An added P atom in ZrSi2 [Cmcm] (having taken the site of one Si, which it pushed off) was studied in LAK + defect scattering theory (remark: not checked against measurements; a host atom left its site as it relaxed), where its residual resistivity in the dilute limit (averaged over directions) equals 69.4 μΩ cm per at.%. Within r2SCAN + defect scattering theory, the (Hᵢ + V_Ti) complex in TiSi₂ [Fddd] (cell axes in order of increasing length a, b, c) (remark: not checked against measurements) is found to have a residual resistivity in the dilute limit (averaged over directions) of 30.1 μΩ cm per at.%, a residual resistivity in the dilute limit (along a) of 30.5 μΩ cm per at.%, a residual resistivity in the dilute limit (along b) of 26.7 μΩ cm per at.% and a residual resistivity in the dilute limit (along c) of 33.2 μΩ cm per at.%. The (Nᵢ + V_Zr) complex in ZrAl [Cmcm] (in a hole beside the vacant site) was studied in LAK + defect scattering theory (remark: not checked against measurements; another form has nearly the same energy), where its residual resistivity in the dilute limit (averaged over directions) equals 52.3 μΩ cm per at.%. Within PBEsol + defect scattering theory, the (Nᵢ + V_Al) complex in CuAl₂ [I4/mcm] (remark: not checked against measurements) is found to have a residual resistivity in the dilute limit (averaged over directions) of 14.9 μΩ cm per at.%. The (Nᵢ + V_Ca) complex in CaSi [Cmcm] was studied in r2SCAN + defect scattering theory (remark: not checked against measurements), where its residual resistivity in the dilute limit (averaged over directions) equals 75.7 μΩ cm per at.%, its residual resistivity in the dilute limit (along a) equals 67.2 μΩ cm per at.%, its residual resistivity in the dilute limit (along b) equals 115 μΩ cm per at.% and its residual resistivity in the dilute limit (along c) equals 44.9 μΩ cm per at.%. Within PBEsol + defect scattering theory, the rearranged defect that began as C on Ca's site in Al₂Ca [Fd3̄m] (remark: not checked against measurements; a host atom left its site as it relaxed) is found to have a residual resistivity in the dilute limit of 30.5 μΩ cm per at.%. Within RPBE + defect scattering theory, the (Nᵢ + V_Sc) complex in Al₃Sc [Pm3̄m] (remark: not checked against measurements) is found to have a residual resistivity in the dilute limit of 24.3 μΩ cm per at.%. Sb on Si's site near Si on Co's site in CoSi2 [Fm-3m] was studied in RPBE + defect scattering theory (remark: not checked against measurements; probably only metastable against splitting into two defects), where its residual resistivity in the dilute limit equals 9.01 μΩ cm per at.%.